Simulation summary

DFT-PBEsol run on AuCu₄Pd₃ [Pmm2], under uniaxial strain of -2% in the [001] direction finished: strain energy Es = 2.991 meV atom⁻¹
GFN1-xTB (tight binding) run on TiS2 [P-3m1], +1% biaxial strain in the (0001) plane (remark: doubtful: it relaxed to a cell whose proportions differ from the given one's by over 8%; without LO-TO splitting) finished: top zone-centre optical mode = 308 cm^-1
PBE+D3(BJ) run on AlGaIn₄S₃Se₃ [Cm], -1% equibiaxial strain in (001) (remark: doubtful) finished: electron band mass = 0.26 m0
HSEsol run on BiNbSe₄, 2D sheet finished: calculated band-gap energy = 0.0 eV